According to r2SCAN+rVV10, ZrLi2I6 (R-3, No. 148) has an in-plane (ab) electron effective mass of 1.7 mₑ and an electron effective mass along [001] of 8.9 mₑ.
According to r2SCAN+U, SnFe2BiO6 (P1, No. 1) has an effective mass of electrons at an angle of 6° to [1−10] of 0.81 mₑ, an effective mass of electrons at an angle of 6° to [110] of 0.84 mₑ and an electron effective mass perpendicular to the ab plane of 3.1 mₑ.
At the r2SCAN level, Na2KPO3S (Cm, No. 8) shows a mn* at 18° to the bc-plane normal of 0.39 mₑ, an electron effective mass along b of 0.45 mₑ and an electron effective mass at 18° from the c axis of 0.49 mₑ.
According to r2SCAN, TiNaF5 (C2/c, No. 15) has an electron effective mass along [001] of 2.0 mₑ.
At the r2SCAN level, Ga4HgAs4S (R3m, No. 160) shows an in-plane (ab) electron effective mass of 0.058 mₑ and an electron effective mass along [001] of 0.063 mₑ.
At the r2SCAN level, Li3ScTi2S6 (P-1) shows an effective mass of electrons at an angle of 17° to [1−11] of 0.81 mₑ, an effective mass of electrons at an angle of 19° to the crystallographic b axis of 1.1 mₑ and an effective mass of electrons at an angle of 14° to [10−1] of 3.3 mₑ.
At the r2SCAN+U level, MoSiP3O11 (R-3c, No. 167) shows an in-plane (ab) electron effective mass of 14 mₑ.
According to r2SCAN+rVV10, OsRb2Br2Cl4 (Fmmm, No. 69) has an a-axis electron effective mass of 4.6 mₑ and an electron effective mass along b of 5.4 mₑ.
At the r2SCAN level, Sb2(SO4)3 (antimonous sulfate) (P2_1/c, No. 14) shows a mn* at 3° to the bc-plane normal of 1.3 mₑ, an electron effective mass along b of 1.7 mₑ and an electron effective mass at 3° from the c axis of 14 mₑ.
At the r2SCAN level, Na2Cr2SnS6 (C2/m) shows an electron effective mass along a direction 3° from [100] of 1.1 mₑ, an electron effective mass along b of 1.7 mₑ and an electron effective mass at 3° from the normal to the ab plane of 9.1 mₑ.
At the r2SCAN level, LuIn(BO3)2 (R-3) shows an in-plane (ab) electron effective mass of 0.51 mₑ and an electron effective mass along [001] of 0.74 mₑ.
At the r2SCAN level, Ce2N2Te (I4/mmm, No. 139) shows an in-plane (ab) electron effective mass of 25 mₑ and an electron effective mass along [001] of 6.3 mₑ.
According to r2SCAN, Mg3HgO4 (Cmmm) has an a-axis electron effective mass of 0.25 mₑ, an electron effective mass along b of 0.27 mₑ and an electron effective mass along [001] of 0.30 mₑ.
At the r2SCAN+rVV10 level, C4H5N3 (C2/c, No. 15) shows an electron effective mass along b of 2.2 mₑ, a mn* at 13° to the bc-plane normal of 4.4 mₑ and an electron effective mass at 13° from the c axis of 8.7 mₑ.
At the r2SCAN+rVV10 level, C3H6N10O2 (Pc, No. 7) shows a mn* at 6° to the bc-plane normal of 13 mₑ and an electron effective mass at 6° from the c axis of 19 mₑ.
At the r2SCAN+U+rVV10 level, MoCl4 (molybdenum(IV) chloride) (P-31m, No. 162) shows an in-plane (ab) electron effective mass of 9.4 mₑ and an electron effective mass along [001] of 43 mₑ.